First-principles data

| Formula | Symmetry | Case | Theory | Remark | Result |
|---|---|---|---|---|---|
| OH-terminated m-ZrO2(-111) (4.5 bridging OH nm⁻²) | - | C atom (bonded to 3 H and Al; C-Al 1.98 Å) of intact adsorbed AlMe2(OiPr), coverage 0.75 per nm² | PBEsol ΔSCF on r²SCAN+rVV10 geometries | its lab check passed, but had no case like this; a bond of the surface opens | C 1s binding energy (referenced to the vacuum level of the adsorbate-free surface, calibrated to one measured line) 288.02 eV |
| SiHI2 adsorbed on Co/Si-terminated CoSi(100) precovered with 5.1 I per nm² | - | 1.17 nm² cell | rev-vdW-DF2 | the layer rearranges into a higher form than its reference, and a lower one may exist; the search may have missed a lower arrangement of the layer | nearest surface Co distance from adsorbate Si 2.29 Å; shortest bond between an Si atom of the adsorbate and an Si atom of the surface 2.78 Å; longest intra-adsorbate I-Si bond length 2.53 Å; intramolecular Si–H bond length of the adsorbed species 1.51 Å |
| amorphous ternary oxide containing indium and zinc in a mole ratio of 2 to 1 | - | Zn atom (bonded to 4 O at 1.91 to 2.14 Å), defect-free, quenched sample 8 | r²SCAN with semicore states | such values missed their lab check; a learned potential made the glass | C_Q(⁶⁷Zn) 23.8 MHz |
| non-crystalline In–Ga–Zn oxide with [In]:[Ga]:[Zn] = 1:3:6 | - | O atom (neighbours Zn at 1.98 Å (which has 4 O), Zn at 2.03 Å (5 O), Zn at 2.05 Å (4 O), In at 2.18 Å (5 O)), defect-free, quenched sample 8, 1 eV broadening, energy scale calibrated to ZnO's measured peak | r²SCAN with a full core hole | such values missed their lab check; a learned potential made the glass | O K-edge absorption onset at a cross section of 0.25 Mb 531.80 eV; center of mass of the O K-edge XAS spectrum between 528 and 548 eV 538.43 eV; X-ray absorption peak energy E_p (O K edge, 1st of 2 peaks) 534.0 eV; energy position of oxygen K-edge XANES peak 2 of 2 539.2 eV |
| one excess Co atom in hydrogenated a-SiCN at 21 at.% H | - | charge -1, mean over cells' lowest sites | r2SCAN | the glass is a bond-switching model; the guest binds to a flaw of the glass in some cells | electrons lost by Co according to Bader charge analysis 0.03 e; total magnetic moment 1 μ_B |
| amorphous MgAl2O4 | - | reaction Mg-O + HF → Mg-F + H-O of one molecule with one Mg-O bond, at one 1.96 Å bond picked for a low transition state, with the attacked Mg bonded to 5 O, and the leaving O to 2 Al and 1 Mg at angles of 109° and 133° to the bond, before the molecule comes | r²SCAN+rVV10 | a learned potential made the glass | q_Bader(attacked Mg) 1.69 e; QTAIM charge of the leaving O atom -1.66 e |
| gaseous VCl3(NEt2)⁺ | - | cation of: trichloro(diethylamido)vanadium | ωB97M-V//ωB97X-D3(BJ) | the ion is at best metastable | ground-state spin multiplicity (2S + 1) 1 |
| non-crystalline In–Ga–Zn oxide with [In]:[Ga]:[Zn] = 1:4:1 | - | O atom (neighbours Ga at 1.89 Å (which has 4 O), Ga at 1.90 Å (5 O), In at 2.18 Å (6 O)), defect-free, quenched sample 1, 1 eV broadening, energy scale calibrated to ZnO's measured peak | r²SCAN with a full core hole | not checked against measurements; a learned potential made the glass | X-ray absorption cross-section σ at O K-edge peak 1 of 2 1.35 Mb; σ_abs at O K-edge peak 2 of 2 0.86 Mb |
| amorphous ternary oxide containing gallium and zinc in a mole ratio of 1 to 1 | - | O atom (bonded to 2 Ga and 1 Zn; 3.57 Å from the defect) at an O vacancy (charge 0; the missing O was bonded to 1 Ga and 2 Zn; nearest metals Zn at 1.4 Å, Ga at 1.7 Å, Zn at 1.9 Å, Ga at 3.1 Å and Ga at 3.4 Å) | HSE06 on r²SCAN geometries | such values missed their lab check; a learned potential made the glass | ¹⁷O QCC (C_Q) 4.45 MHz |
| gas-phase addition of H2O to copper mono(acetylacetonate) affording CuH(acac)(OH) | - | acac: acetylacetonate | transition-state theory with Eckart tunneling on r²SCAN-D4//ωB97X-D3(BJ) | the same calculation in ωB97M-V missed its lab check on rates; in ωB97M-V at 300 °C it's limited by the product's own Gibbs energy, so only an upper bound; a species has a lower, rearranged form; may be far slower at low pressure | log10 k at 100 °C (high-pressure limit, k in cm³ molecule⁻¹ s⁻¹) -18.1; log10 k at 200 °C (high-pressure limit, k in cm³ molecule⁻¹ s⁻¹) -17.0; log10 k at 300 °C (high-pressure limit, k in cm³ molecule⁻¹ s⁻¹) -16.3; log10 k at 400 °C (high-pressure limit, k in cm³ molecule⁻¹ s⁻¹) -15.8 |
| the aqueous cleavage of the Si-Ge bond of Si(OH)3-GeH3 (a cluster model of SiGe) by F⁻ with NH4⁺ | - | 3 further explicit waters, etchant at 1 mol/L, its parts already together, associative path | r²SCAN-D4/SMD//B3LYP-D4 | this method missed its lab check; the change with temperature is unreliable; ωB97M-V's barriers for Ge and SiGe are far above those from measured etch rates | log10(k_Eyring/s⁻¹) per bond at 80 °C with 1 mol/L pre-associated etchant 6.3 |
| Al(CH3)Cl2 on Al/Ru-terminated RuAl(110) | - | - | detailed balance with unit sticking on RPBE//rev-vdW-DF2 | the same calculation in rev-vdW-DF2 missed its lab check on binding energies | log10(k_des/s⁻¹) at 200 °C 6.6; log10(k_des/s⁻¹) at 300 °C 8.4; log10(k_des/s⁻¹) at 400 °C 9.6 |
| Y2O3 glass | - | reaction Y-O + HBr → Y-Br + H-O of one molecule with one Y-O bond, at one 2.2 Å bond picked for a low transition state, with the attacked Y bonded to 6 O, and the leaving O to 4 Y at angles of 92°, 113° and 136° to the bond | r²SCAN+rVV10 | a learned potential made the glass; other bonds change too; the molecule falls apart with no barrier; includes a lasting rearrangement of the glass | ZPE-corrected minus uncorrected reaction energy (both measured from the free gas and the empty glass) 0.17 eV |
| a free-standing (100) film of 6 cation layers cut from polar orthorhombic (Pca21) HfO2 | - | polar axis c, 1×2 cell, bare, doped with 1 Zr for Hf per 51 Å² cell, dopants in the second cation layer | r²SCAN+rVV10 | this method missed its lab check | segregation energy from the film's middle (negative if favorable) -0.019 eV per Zr |
| hexagonal AlN | P63mc | Al primary knock-on atom (PKA), wurtzite structure, bonded to 4 N, 192-atom cell at 0 K, kicked about 3° off [000-1], 69° from pointing at a bonded neighbour, on a line that passes 0.2 Å from the N atom 3.1 Å ahead, one trajectory after a recoil of 106 eV | HSE06 on r²SCAN geometries | not checked against measurements | trajectory's peak potential energy above that of the defect-free crystal 71.38 eV |
| Hf2Si2O5N2 glass | - | reaction Si-O + H2 → Si-H + H-O of one molecule with one Si-O bond, at one 1.59 Å bond picked as typical, with the attacked Si bonded to 2 O and 2 N, and the leaving O to 1 Si and 1 Hf at an angle of 171° to the bond, in the product | r²SCAN+rVV10 | a learned potential made the glass; the attacked bond doesn't fully break | d(Si–O) between the attacked and leaving atoms 1.79 Å; distance from the molecule-derived attacking H to the attacked Si site 1.51 Å; distance between the attacking H of the molecule and the transferred H 3.11 Å; distance between the leaving O and the transferred H 0.98 Å |
| α-Al2O3 | - | zirconium-for-aluminum substitution next to a gallium-for-aluminum substitution (ZrAl–GaAl), charge 0, spin 1/2, about C1 symmetry, nucleus: Al with 6 O at 1.84 to 2.01 Å, 3.5 Å from the atom with the most spin | r²SCAN on HSE06 geometries | this charge is never the stable one | ²⁷Al C_Q -5.83 MHz; spin density integrated over the atom's Voronoi cell 0.005 electrons |
| migration of the O atom from a deeper site toward the Si-terminated (021) surface of ZrSi2 | - | axes c < a < b, the most weakly bound atom of an adsorbed layer of 4.9 O atoms/nm² (3 per cell), with the others left on the surface, from its most stable site 2.58 to 5.16 Å deep to that up to 2.58 Å deep | RPBE on rescaled rev-vdW-DF2 geometries | not checked against measurements | overall classical barrier height (ZPE excluded) 0.51 eV |
| amorphous ternary oxide containing indium and gallium in a mole ratio of 1 to 2 | - | O atom (bonded to 1 In and 2 Ga; 2.53 Å from the defect) at an O vacancy (charge +2; the missing O was bonded to 1 In and 2 Ga; nearest metals Ga at 2.0 Å, Ga at 2.3 Å, In at 2.5 Å, Ga at 2.9 Å and Ga at 3.1 Å) | LAK on r²SCAN geometries | such values missed their lab check; a learned potential made the glass | ¹⁷O QCC (C_Q) 4.08 MHz |
| hydroxyl-terminated hexagonal La2O3(0001) with a surface OH density of 10.0 nm⁻² | - | band of the bend of OH bonded to Hf and two La (the 4th highest in wavenumber of 4 such; one mode per cell) at the reacting site after the step O-HfCl3* + H2O → O-HfCl2(OH)* + HCl (earlier: HfCl4 binds at O-H and loses Cl as HCl), 1.2 nm² cell | PBEsol | such values missed their lab check in r2SCAN+rVV10; one of several forms of this termination; the product may have lower forms; less sure, as it couples to atoms that were held | ν̃_harm 568 cm⁻¹ |
| nitrogen-containing SiO2 on the ±(0001) surfaces of 4H-SiC | - | Si atom (bonded to 2 N at 1.78 to 1.82 Å and 2 C at 1.92 to 1.95 Å; 2.5 Å from the defect's centre; 1.3 Å into the 4H-SiC from the interface at the C face (000-1) of 4H-SiC) at an O vacancy (charge 0; 0.6 Å into the amorphous SiO2 from the interface at the C face (000-1) of 4H-SiC) in a stack | r²SCAN ΔSCF on HSE06 geometries | atoms' shifts narrowly missed their lab check; one small model of the interface; a lower structure may be missing; the frozen core made Si's shifts 12% too large in test molecules | ΔE_B(Si 2p) relative to the mean E_B inside the 4H-SiC without the defect 1.29 eV |
| outward P diffusion at Si-terminated C54 TiSi2(111) | - | axes a < b < c, 1.5 P atoms/nm², from its most stable site up to 2.15 Å deep to that on the surface | BEEF-vdW + harmonic transition-state theory on rescaled rev-vdW-DF2 geometries and vibrations | not checked against measurements; the clean surface is partly reconstructed; a host atom moved far off its site; metastable, as a structure with a displaced host atom lies over 1 eV lower; the saddle leads to a state with a displaced host atom | log₁₀(k/s⁻¹) at 200 °C 5.6; log₁₀(k/s⁻¹) at 300 °C 6.8; log₁₀(k/s⁻¹) at 400 °C 7.7 |
| breaking of the Si-Si bond by HF2⁻ in aqueous solution (silicon below its native oxide modeled as the cluster Si(OSiH3)(SiH3)2-SiH3) | - | 3 further explicit waters, etchant at 1 mol/L, associative path | ωB97M-V/SMD//B3LYP-D4 | this method missed its lab check | ΔE_elec of the product complex vs. separated reactants -154.4 kJ mol⁻¹ |
| (100) germanium with a 2×1 dimer reconstruction and every dimer atom singly H-terminated | - | etch step (*Ge)2(*GeH)Ge(CH3) + HCl(g) → (*Ge)2GeCl(CH3) + *GeH2 (HCl breaking the Ge-Ge dimer bond), 1.28 nm² cell | transition-state theory on HSE06-D3(BJ)//r²SCAN+rVV10 | r2SCAN+rVV10 missed its lab check on barriers | log10 of the reaction rate per free site in s⁻¹ from the gas phase at 1 Torr and 25 °C -16.2; log10 of the reaction rate per free site in s⁻¹ from the gas phase at 1 Torr and 250 °C -7.8; log10 of the reaction rate per free site in s⁻¹ from the gas phase at 1 Torr and 600 °C -3.3; log10 of the forward rate constant (s⁻¹) at 25 °C, starting from the adsorbed reactant -10.2; log10 of the forward rate constant (s⁻¹) at 250 °C, starting from the adsorbed reactant -0.7 |
| c-In2O3 | - | fluorine interstitial next to a hafnium-for-indium substitution (F_i–Hf_In), in its lowest form at each charge | DD-r²SCAN | not checked against measurements | V_rel (q = 0) 4.6 Å^3; biaxial strain coefficient of the defect formation energy ((001) plane, tensile positive), lowest value over all orientations, charge state 0 -58 meV/%; upper bound over defect orientations of the formation energy change per unit tensile biaxial strain in the (001) plane, defect charge 0 -49 meV/%; strain derivative of the defect formation energy for uniaxial stress along [110] (tensile strain positive), charge state 0, minimum over defect orientations -44 meV/%; rate of change of the formation energy with uniaxial-stress tensile strain along [110], q = 0, highest value over orientations 3 meV/% |
| β-Si3N4(0001) with NH2 and NH coverages of 6.0 and 6.0 nm⁻² | - | band of the antisymmetric Hf-N stretch of NH2 bonded to Hf (mixed with the motion of the slab's own bonds; the higher in wavenumber of 2 such; one mode per cell) at the reacting site after the step N-H* + N-Hf(NH2)3* → (N)2Hf(NH2)2* + NH3 (earlier: HfCl4 binds at N-H and loses Cl as HCl, then NH3 replaces the grafted group's Cl with NH2, releasing HCl (three times)), 1.5 nm² cell | rev-vdW-DF2 | such values missed their lab check in r2SCAN+rVV10; the product may have lower forms; less sure, as it couples to atoms that were held | ν̃_harm 543 cm⁻¹ |
| hexagonal Co | P63/mmc | suspended (0001)-oriented film, 1.19 nm in thickness,, 6 atomic layers, with 9.6 H atoms/nm² adsorbed in an ordered layer on the top face | PBEsol | - | adsorption height of H relative to the highest film atom 0.94 Å; shortest H–Co adsorbate–substrate distance 1.69 Å |
| OsAl | Pm-3m | Ta migration by the vacancy mechanism, starting from Ta on Os's site and a vacancy of Os, whose lowest pair has Ta moved to Al's site, rich limits set by the pure elements or spontaneous vacancies, ignoring other compounds | RPBE on r²SCAN geometries | the same calculation in r2SCAN missed its lab check; an upper bound; diffusion in real samples may be far faster | Os-rich activation energy for diffusion via equilibrium vacancies 3.72 eV; Al-rich activation energy for diffusion via equilibrium vacancies 2.99 eV |
| a free-standing (001) film of 6 cation layers cut from polar orthorhombic (Pca21) ZrO2 | - | polar axis c, 1×2 cell, with 2 × (OH⁻ added on the positive face and H⁺ added on the negative face), doped with 1 Ca for Zr and 1 O vacancy per 53 Å² cell, dopants in the outermost cation layer at the polarization's negative face | r²SCAN+rVV10 | not checked against measurements; includes a lasting rearrangement of the host; sensitive to the arrangement of H | change in E_vac(positive polar face) − E_vac(negative polar face) due to doping -0.90 eV |
| amorphous ternary oxide containing indium and gallium in a mole ratio of 2 to 1 | - | H atom (neighbours Ga at 1.93 Å (which has 4 O), In at 2.00 Å (5 O), In at 2.23 Å (3 O); nearest O at 2.45 and 2.52 Å) at an O vacancy with one H 2.6 Å away (charge -1; as H on metal; the missing O was bonded to 3 In and 1 Ga; the metals nearest to the vacant site are In at 1.7 Å, Ga at 2.2 Å, In at 2.2 Å, Ga at 2.5 Å and Ga at 3.5 Å) | HSE06 on r²SCAN geometries | such values missed their lab check, which had only other elements; a learned potential made the glass; metals trap two of the electrons, and in HSE06 such forms are almost never as stable as charge +1 | NQCC C_Q for ²H 0.033 MHz; η (EFG) 0.80 |
| the aqueous reaction SiF2(OH)(CH3) + NH2OH → CH4 + SiF2(OH)(ONH2) | - | undissociated molecules at 1 mol/L in pure water, no explicit solvent | ωB97M-V/SMD//B3LYP-D4 | checked against only a few measurements | reaction free energy at 25 °C -68.9 kJ mol⁻¹; electronic reaction energy -71.5 kJ mol⁻¹ |
| cubic RuTi | Pm-3m | vacancy-mediated migration of niobium, on Ru's site, paired with a vacancy of Ru | optB86b-vdW on r²SCAN geometries | the same calculation in r2SCAN missed its lab check; a structure wasn't relaxed in its final electronic state; an upper bound | Q at fixed vacancy concentration 4.09 eV |